formula, space group, case, theory, remark, result, expt.
monoclinic RuNiSi2, P21, "(001) facet, film 4.6 angstroms in thickness", GGA-PBEsol, -, work function 4.48 eV, -
t-HfO2, -, "(100) facet, film 8.9 angstroms in thickness", r2SCAN meta-GGA, -, electron affinity 1.58 eV, HfO2 (phase not stated): electron affinity = 2.5 eV
monoclinic AlGa3PAs2Sb, Cm, -, PET-OMat-S (machine-learned potential), -, volume 24.5 Å³ per atom, -
rhombohedral MgSnSb2, R3m, "(11-20) facet, film 6.9 angstroms in thickness", GGA-PBEsol, -, density of states within about 0.2 eV of the Fermi level 0.608 states/eV per atom, -
cubic ZnCd3O4, P-43m, -, GGA-PBEsol, -, formation energy -1.12 eV per atom, -
ferroelectric orthorhombic ZrO2, -, "neutral oxygen-site vacancy (VO) (4-fold site), supercell size: 24 atoms, chemical potential limit: O-rich", GGA-PBEsol, -, formation energy 5.96 eV, -
As4P3Br3, -, "neutral As vacancy (next to 4 P) in a sheet, 30-atom cell", GGA-PBE, doubtful, work function 4.37 eV, -
TiNbRu4Al2, R-3m, "neutral Ru vacancy (next to 4 Al, 3 Nb and 1 Ti), 32-atom cell", GGA-PBE, -, mean outward shift of the defect site's first shell of neighbours -0.037 Å; largest shift of a host atom 0.074 Å, -
tetragonal TaRu2Al, P4/mmm, "(110) facet, film 4.4 angstroms in thickness", r2SCAN meta-GGA, doubtful: it includes the strain energy of another functional's geometry, surface energy 2.57 J/m², -
GeSi3O8, P2/m, "neutral Si vacancy (site 2 of 2), 48-atom cell, from the pure elements", GGA-PBE, -, formation energy 13.53 eV, -
trigonal SnSi2Ge3, P3m1, -, PET-OMat-S (machine-learned potential), -, shear modulus (Hill average) 38.86 GPa; Young's modulus (Hill average) 95.63 GPa; elastic constant C11 113.8 GPa; elastic constant C12 31.99 GPa; elastic constant C13 28.08 GPa; elastic constant C33 129.2 GPa, -
trigonal Ge2SbAlTe5, P3m1, "cadmium replacing aluminum (CdAl), 1 of 4 replaced", rVV10, -, lattice constant a 4.281 Å; lattice constant c 17.02 Å; mean distance from the doped site to its 6 nearest neighbours 3.061 Å; change in volume per atom 0.563 %, -
monoclinic TiMoNi4, C2/m, "(110) facet, film 7.5 angstroms in thickness", r2SCAN meta-GGA, doubtful: it includes the strain energy of another functional's geometry, surface energy 2.82 J/m², -
rhombohedral Bi2Te3, R-3m, "neutral bismuth self-interstitial (Bi_i), 35-atom supercell at -2.25% equibiaxial strain parallel to (0001), Bi-rich growth conditions", PET-OMat-S+D3(BJ) (machine-learned potential), -, formation energy 2.14 eV, -
rhombohedral RbKSn2O3, R-3m, "neutral rubidium-site vacancy (VRb), (0001) biaxial strain ε = +1% (indexed on the ordered crystal's axes), 28 atoms per cell, elemental reference states", PBE+D3(BJ), -, formation energy 2.90 eV, -
tetragonal Cd2HgS3, I-4m2, "neutral sulfur-on-mercury antisite defect (SHg), +1% biaxial (001) strain, 30-atom supercell, elemental reference states", GGA-PBEsol, -, formation energy 2.20 eV, -
monoclinic InGa3Se4, P21/m, "sheet, 2-layer stack", HSE06@PBE, -, ionization potential 5.97 eV, -
NiAs-type PtBi, P63/mmc, "(11-20) facet, film 4.3 angstroms in thickness", DFT-LDA, -, work function 3.83 eV, -
orthorhombic In3PAsSb, Imm2, "(100) facet, film 6.5 angstroms in thickness", LAK, doubtful: it includes the strain energy of another functional's geometry, surface energy 0.57 J/m², -
trigonal SnGe6Pb, P3m1, "gallium replacing germanium (GaGe) (site 4 of 6), 1 of 24 replaced", DFT-LDA, -, density of states within about 0.4 eV of the Fermi level 0.123 states/eV per atom, -
Ca2CuO2Br2, -, sheet, GGA-PBEsol, -, lattice constant a 3.816 Å; height between the outermost atoms 5.952 Å, -
orthorhombic Sb2S2BrI, Pmn21, "sheet, 1L", PBEsol+D3, -, electron affinity 3.96 eV, -
cubic MnAu2Al, Fm-3m, "(110) facet, film 9.0 angstroms in thickness", MACE-MPA-0 (machine-learned potential), -, surface energy 0.84 J/m², -
rhombohedral PdPt3Se8, R-3, -, MACE-MPA-0 (machine-learned potential), -, shear modulus (Hill average) 29.14 GPa; Young's modulus (Hill average) 78.76 GPa; highest zone-centre vibration of the computed cell 180.3 cm⁻¹; energy of mixing from PdSe2 and PtSe2 in the Pa-3 structure -2.002 meV/atom; Poisson's ratio (Hill average) 0.351; longitudinal speed of sound in a polycrystal 3.729 km/s, -
hexagonal Y2OTe2, P-6m2, "(11-20) facet, film 6.0 angstroms in thickness", r2SCAN meta-GGA, doubtful: it includes the strain energy of another functional's geometry, surface energy 0.52 J/m², -
cubic Zn4S3O, P-43m, -, GGA-PBE, -, elastic Debye temperature 357.5 K, -
trigonal Au3Cu2BiIn2Sn, P3m1, -, PBE+D3(BJ), -, computed band gap 0.00 eV, -
monoclinic Ga5AlP3As3, Pm, "bismuth replacing arsenic (BiAs) (site 2 of 3), 1 of 6 replaced", r2SCAN+SOC, doubtful: it includes the strain energy of another functional's geometry, substitution energy 1.80 eV, -
Sn4TeS3Se4, P3m1, "sheet, 1 layer", PBE+D3(BJ), -, cleavage energy 0.36 J/m², -
In2GaAlO6, P-6m2, "neutral In vacancy, 30-atom cell", PBEsol+D3(BJ), -, net spin moment of the cell 3 μB; largest spin moment on one atom 0.358 μB, -
tetragonal VNbO4, P-421m, -, RPBE, -, density of states within about 0.4 eV of the Fermi level 0.360 states/eV per atom; spin polarisation near the Fermi level 93.56 %; largest spin moment on one atom 1.701 μB, -
δ-Al3Ni2, P-3m1, "(0001) facet, film 14.6 angstroms in thickness", PET-OMat-S (machine-learned potential), -, surface energy 1.67 J/m², -